Calculated properties

When strontium hafnium tin oxide (Sr₂HfSnO₆) (space group #87) is calculated with PBEsol (remark: without LO-TO splitting), the highest zone-center phonon frequency is 787 cm⁻¹. We ran PBEsol on hafnium tin oxide (HfSn₃O₈) (space group #47) (under biaxial strain of +4.5% in the (010) plane, other dimensions fixed) (remark: doubtful) and found that its shortest distance from Sn to its first shell of neighbours is 2.088 Å. When PdCo intermetallic (space group #166) ((0001)-plane biaxial strain: -2.25%) is calculated with r2SCAN (remark: not the ground state), the theoretical band gap is 0.0 eV. Experiment gives unstrained Pd0.5Co0.5 (alloy) a band gap of 0 eV (metallic, no gap). When SbGaAl₂N₄ (space group #156) is calculated with PET-OMat-S (machine-learned potential), the elastic constant C11 is 263.1 GPa, the elastic constant C12 is 74.28 GPa, the elastic constant C13 is 31.66 GPa, the elastic constant C33 is 190.6 GPa and the elastic constant C44 is -49.87 GPa.